First-principles data

BEEF-vdW gives monoclinic VSeTe (No. 12) (remark: doubtful) a formation energy of -0.5 eV per atom.